{"formula": "Hg3 Se1 Te2", "sg": "No. 156", "xc": "DFT (PBEsol)", "V/N [Å³/atom]": 32.6}
{"formula": "C1 Si1", "sg": "No. 119", "case": "(001) plane strained biaxially by +1%", "xc": "GFN1-xTB (tight binding)", "mean density of states in a window of roughly ±0.2 eV centred on EF [states/eV per atom]": 0.322, "E(ε) − E(0) [meV/atom]": 0.605, "mean biaxial stress (tension positive) [GPa]": 0.890}